[SCAN] Si3Ge2C3 (space group Cmm2): mixing energy relative to Si5C3 and Ge5C3 in the P-43m structure = 30.84 meV per atom